Simulation summary

Calculations on the gas-phase dissociation BHMe⁺ → BMe⁺ + H with ωB97M-V//ωB97X-D3(BJ) (remark: not checked against measurements) yield a reaction energy for dissociation at 0 K of 5.00 eV.
Calculations on S⁺ loss from the rearranged gas-phase SeS2⁺ ion to give SeS with ωB97M-V//ωB97X-D3(BJ) (remark: not checked against measurements) yield a reaction energy for dissociation at 0 K of 4.21 eV.
Calculations on the SeOBr⁺ + O dissociation channel of the isolated, rearranged SeO2Br⁺ ion with ωB97M-V//ωB97X-D3(BJ) (remark: not checked against measurements) yield a reaction energy for dissociation at 0 K of 2.83 eV.
Calculations on loss of I⁻ from gaseous PbI3⁻ to give PbI2 with ωB97M-V//ωB97X-D3(BJ) (remark: not checked against measurements) yield a reaction energy for dissociation at 0 K of 1.90 eV.
Calculations on the unimolecular decomposition of the isolated GaBr3(C2H4) cation to GaBr3 + C2H4⁺ with ωB97M-V//ωB97X-D3(BJ) (remark: not checked against measurements) yield a reaction energy for dissociation at 0 K of 1.03 eV.
With ωB97M-V//ωB97X-D3(BJ), we obtain for the gas-phase dissociation MoOF3⁺ → MoF3⁺ + O (remark: not checked against measurements) a reaction energy for dissociation at 0 K of 6.10 eV.
Calculations on the gas-phase reaction MoCl5(AsH3)⁻ → MoCl4(AsH3)⁻ + Cl with ωB97M-V//ωB97X-D3(BJ) (remark: not checked against measurements; far from the other functionals) yield a reaction energy for dissociation at 0 K of 2.87 eV.
With ωB97M-V//ωB97X-D3(BJ), we obtain for the gas-phase dissociation Al(vinyl)Cl2⁻ → AlCl2⁻ + C2H3 (remark: not checked against measurements) a reaction energy for dissociation at 0 K of 2.33 eV.